NbSSe (space group No. 187); PBE (remark: doubtful: it includes the strain energy of another functional's geometry); formation enthalpy: -0.94 eV/atom
β-SnS (space group No. 63), uniaxial strain ∥ [001]: +2.4%; revPBE; electron effective mass m*: 0.21 m_0; vs experimental value: unstrained SnS (orthorhombic, Pnma): electron mass 0.45 m_e (density-of-states)
ordered Sc0.125Ga0.125Al0.75N (space group No. 12), biaxially strained by -0.75% in the (100) plane; PBEsol; hole effective mass mh* harmonically averaged over directions: 0.540 m_0; strain energy: 1.501 meV/atom; avg. in-plane stress (+ = tension): -3.531 GPa
RuZrPbSrO6 (space group No. 47); PBEsol; cell volume per atom: 13.0 Å³ per atom
CoZnCr4O8 (space group F-43m); rigid-ion Morse (force field) (remark: without LO-TO splitting); highest Γ-point phonon frequency: 836 cm-1
Co3NiSi8 (space group No. 65); PBE; unit-cell edge length a: 7.584 Å; b-axis length: 10.75 Å; lattice constant c: 3.796 Å; density: 4.939 g/cm^3; average nearest-neighbour interatomic distance: 2.313 Å; shortest Co–neighbor distance in the first coordination shell: 2.307 Å
CuScRbN2 (space group No. 115); MACE-MPA-0 (machine-learned potential); lowest Γ-point phonon frequency excluding acoustic modes (imaginary reported as negative): 56.18 cm-1
AlGa2LuO6 (space group No. 146), R3 configuration, 54% heteroatomic pairs; PBE+D3 (remark: doubtful: it includes the strain energy of another functional's geometry); ΔE relative to the R3 ordered structure (46% unlike pairs): 2.343 meV/atom